## cubic BaZrO3 [#221], (110)-plane biaxial strain: +1.6%
PBE results
strain energy per atom: 6.529 meV per atom
mean in-plane normal stress in the tension-positive convention: 4.460 GPa

## LiBaP [P-62m], +2.4% biaxial strain in the (0001) plane, other dimensions held
PBEsol results
strain energy per atom: 6.999 meV per atom
mean in-plane normal stress in the tension-positive convention: 1.789 GPa

## cubic BAs, (001)-plane biaxial strain: -2.4%
LAK results
strain energy per atom: 17.42 meV per atom
mean in-plane normal stress in the tension-positive convention: -8.535 GPa

## wurtzite CdTe [P63mc], +1% biaxial strain in the (11-20) plane
SevenNet-l3i5+D3(BJ) (machine-learned potential) results
strain energy per atom: 1.109 meV per atom
mean in-plane normal stress in the tension-positive convention: 0.514 GPa